At the r2SCAN on HSE06 geometries level, Zn on Si's site next to a vacancy of Si in diamond cubic Si in Fd-3m (charge -1, spin 1/2, about Cs symmetry, nucleus: Si with 4 Si at 2.36 to 2.38 Å, 4.01 Å from the atom with the most spin) shows a N↑ − N↓ in the atom's Voronoi cell of 0.015 electrons.

According to HSE06, the complex formed by hydrogen at an interstitial site and an oxygen monovacancy in o-hafnium oxide in Pca2₁, no. 29 (ground-state configuration in each charge state) (remark: not checked against measurements) has a lowest principal value of the elastic dipole tensor for q = -3, E_F = E_VBM (positive = expansive) of -1.2 eV, an intermediate principal value of the elastic dipole tensor (positive = expansive) for charge state -3, Fermi level at the VBM of 11.4 eV and a maximum eigenvalue of the elastic dipole tensor P_ij for q = -3 and E_F = E_VBM (positive = expansive) of 20.2 eV.

According to RPBE//rev-vdW-DF2, the HCOOH* + Cl* → HCOO* + HCl* step on the (111) surface of Ni (remark: not checked against measurements) has a reaction energy with each species adsorbed separately of 0.90 eV.

According to ωB97M-V/C-PCM//B3LYP-D4, the aqueous reaction with reactants H₂O and Ge(OH)(GeH₃)₂(SiH₃) and products Ge(OH)₂(GeH₃)₂ and SiH₄ (1 molar in pure water, molecules treated as undissociated, explicit solvent omitted) (remark: checked against only a few measurements) has a Gibbs free energy of reaction at 25 °C of -27.8 kJ mol⁻¹.